Simulation summary

We ran PBEsol on RbFeIrAs₂ (space group I4̄m2, tetragonal) (remark: doubtful) and found that its mixing enthalpy with respect to I4/mmm RbIr₂As₂ and I4/mmm RbFe₂As₂ is 0.018 meV per atom.